Calculated properties

crystal, system, theory, remark, result
F interstitial in amorphous InGaZnO4, "fluoride site in the -1 state, F bound to 3 Zn (2.07, 2.10, 2.11 Å), EF at the CB edge, vs. ½F2", HISS, a learned potential made the glass; not checked against measurements; one site in one model; includes a lasting rearrangement of the glass, E_f (q = -1) -3.96 eV
SiH2Br adsorbed on Si-terminated hexagonal MoSi2(10-11), -, optB88-vdW//rev-vdW-DF2, "the same calculation in rev-vdW-DF2 missed its lab check; some starts fell apart, so it may be short-lived", "formation energy (gas-phase references: SiH4, HBr, H2) -1.49 eV"
CH2NC adsorbed on Co/Si-terminated CoSi(100), -, r2SCAN+rVV10//rev-vdW-DF2, the same calculation in rev-vdW-DF2 missed its lab check; the slab's lower magnetic state isn't used, "formation energy (gas-phase references: CH4, NH3, H2) 3.45 eV"
Si-terminated TiSi(210) slab with CH3C adsorbed (bulk axes b < c < a), -, r2SCAN+rVV10//rev-vdW-DF2, the same calculation in rev-vdW-DF2 missed its lab check, formation energy ΔEf with respect to gaseous CH4 and H2 1.85 eV
molecular O2 at an interstitial site in a-Ga-Zn-O (Ga:Zn atomic ratio 1:2), "at a void-edge site hosting molecular O2 (S = 1) at q = 0, neither O coordinated to a metal, EF = EC, O2 gas reference", HISS, "a learned potential made the glass; not checked against measurements, and a related check on crystals missed; without dispersion; one site in one model; includes a lasting rearrangement of the glass", E_f (q = -1) 0.10 eV
NiO(EtCp) adsorbed on Ni(111), -, RPBE//rev-vdW-DF2, the same calculation in rev-vdW-DF2 missed its lab check, "formation energy relative to Ni(s), CH4(g), H2O(g) and H2(g) 8.56 eV"
CH2CHCHCH adsorbed on Ru(10-11), -, optB88-vdW//rev-vdW-DF2, the same calculation in rev-vdW-DF2 missed its lab check, formation energy ΔEf with respect to gaseous CH4 and H2 2.51 eV
interstitial F in amorphous In-Ga-Zn oxide (In:Ga:Zn = 2:1:2), "at a site where it rests at charge -1 as a fluoride ion, with F bonded to In at 2.13 Å, In at 2.32 Å, Fermi level at the conduction band minimum, against ½F2", DD-PBE0, a learned potential made the glass; not checked against measurements; one site in one model, E_f (q = -1) -3.37 eV